Simulation summary

At the HSE06 level, Ba5O6Sr (space group C2/m) shows a computed least direct gap of 3.48 eV.
At the r2SCAN+rVV10 level, Ag3Sn2Te4 (space group C2/c) shows a net magnetic moment of 0.00 μB/atom.
According to r2SCAN+rVV10, the (100) surface of LaLuO3 (space group Pnma) has a semilocal electron affinity of 0.99 eV and a semilocal ionisation energy of 5.66 eV.
At the HSE06 level, Ba4Lu6O13 (space group Iba2) shows a complexity factor of the electrons in HSE06 of 1, an electron mass in HSE06, in the lightest direction of 0.43 mₑ, an electron mass in HSE06, in the heaviest direction of 0.61 mₑ, a least vertical distance from the electrons' band to the next, near its edge, in HSE06 of 0.98 eV, an assured complexity factor of the electrons in HSE06 of 1 and an assured density-of-states mass of the electrons in HSE06 of 0.49 mₑ.
At the r²SCAN level, the (112) surface of La2Pd9Ti (space group P4/mmm) shows a work function of 3.67 eV.
At the r²SCAN level, B2C2Mg (space group Pnnm) shows a density of 2.53 g/cm³, an energy above competing phases of -108 meV/atom and a cohesive energy of 6.08 eV/atom.
At the r²SCAN level, the (112) surface of YCuSb2 (space group P4/nmm) shows a surface energy of 0.77 J/m2.
According to a search for surface states (r2SCAN), Bi2Mg4O9 (space group P-3c1) (face: (0 0 1), atoms: as cut) has a computed part of the gap that surface states fill of 0.37 eV, a computed reach of filled surface states into the gap of 0.12 eV and a computed reach of empty surface states into the gap of 0.25 eV.
According to r²SCAN, the (111) surface of Ba2ZnTeO6 (space group Fm-3m) has a surface energy of 0.96 J/m2.
At the r2SCAN+rVV10 level, the (131) surface of CsHgScTe3 (space group Cmcm) shows a surface energy of 0.38 J/m2.
According to r²SCAN, the (301) surface of AuTa2 (space group P4_2/mnm) has a work function of 4.00 eV.
According to r²SCAN, Lu15BiV16O64 (space group I-4m2) has a volume of 12.8 Å³/atom.
According to learned potential, on a structure that it relaxed and DFT didn't, the (10-11) surface of Ce2Co3Ru (space group R-3m) (slab: large) has an adsorption energy of H2O by a learned potential, on a structure that it relaxed and DFT didn't of -0.82 eV, an adsorption energy of NH3 by a learned potential, on a structure that it relaxed and DFT didn't of -0.84 eV and an adsorption energy of H2O less that of NH3 by a learned potential, on a structure that it relaxed and DFT didn't of 0.019 eV.
At the r²SCAN level, GaPdSm (space group Pnma) shows a shear modulus of 23 GPa and a Young's modulus of 63 GPa.
At the r2SCAN+rVV10 level, Hf2PdTc (space group Fm-3m) shows a bulk modulus of 187 GPa.
According to r²SCAN, the (010) surface of V5Te8 (space group C2/m) has a work function of 5.01 eV.